Computed values

r2SCAN run on Ca₂Ge₂Sn (P4/mbm) finished: ρλ figure of merit along the worst transport axis = 25.6 ×10⁻¹⁶ Ω m²
r2SCAN+rVV10 run on RbNa3Ag2Bi2 (Pm) finished: energy separation between the two highest valence bands = 0.09 eV